DFT results

DFT-HSE06 gives Ag4 Se5 Sn2 [R$\bar{3}$m] a density of states within about 0.4 eV of the Fermi level of 0.399 states/eV per atom.
r²SCAN+D3(BJ) gives a zinc dopant on a tantalum site in S2 Ta1 [R$\bar{3}$m] (doped with 12.5% zinc) (remark: doubtful) a density of states within about 0.4 eV of the Fermi level of 0.353 states/eV per atom.
DFT-HSE06 gives a neutral Hf-on-Ti antisite in HfWTi2O8 [Cmmm] (24-atom cell) a density of states within about 0.4 eV of the Fermi level of 0.305 states/eV per atom.
DFT-PBEsol predicts that a neutral manganese self-interstitial in ilmenite CoMnO$_{3}$ (calculated in a cell of 40 atoms) has a density of states within about 0.4 eV of the Fermi level of 0.574 states/eV per atom, a spin polarisation near the Fermi level of 65.52 %, a net spin moment of the cell of 4.999 μB and a largest spin moment on one atom of 2.431 μB.
DFT-PBEsol gives Cu1 Ga1 Ni1 Pd1 [I$\bar{4}$m2] a density of states within about 0.4 eV of the Fermi level of 0.345 states/eV per atom.
DFT-r2SCAN predicts that Ag1 Cr4 Se3 Te5 Zn1 [Cm] has a density of states within about 0.4 eV of the Fermi level of 0.271 states/eV per atom, a spin polarisation near the Fermi level of 29.50 %, a largest spin moment on one atom of 3.172 μB and an energy of mixing from Cr4AgZnTe8 and Cr4AgZnSe8 in the F-43m structure of 22.14 meV/atom.
optB86b-vdW predicts that a neutral N interstitial in 1T-PtSe2 [P-3m1] (27-atom cell) has a density of states within about 0.4 eV of the Fermi level of 0.233 states/eV per atom.
MS0 predicts that Ca2 Pd3 Sn2 [R3m] has a density of states within about 0.4 eV of the Fermi level of 0.491 states/eV per atom.